Computed values

compound & system & functional & bond length from Ce to the ligand's carboxyl O [Å] & bond length from Ce to the ligand's ring N [Å] & shortest bond length from Ce to water [Å] & longest bond length from Ce to water [Å] \\
\hline
[Ce(C$_{6}$H$_{4}$NO$_{2}$)(H$_{2}$O)$_{7}$]2+ in water & capped square antiprismatic, doublet, ligand bound by 1 carboxyl O and 1 ring N; ligand, in any protonation state: picolinate & B3LYP-D4/C-PCM with no outer waters & 2.452 & 2.678 & 2.605 & 2.635 \\